Calculated properties

harmonic transition-state theory on RPBE//rev-vdW-DF2 run on elementary step C2H5* + O* → CH3CH* + OH* on Rh(100) finished: log10 of the site-normalized forward rate constant in s⁻¹ at unit coverages, 200 °C = 4.6, log10 of the site-normalized forward rate constant in s⁻¹ at unit coverages, 300 °C = 5.9, log10 of the site-normalized forward rate constant in s⁻¹ at unit coverages, 400 °C = 6.9, log10 of the reverse reaction rate per site in s⁻¹ at unit coverages and 300 °C = 2.9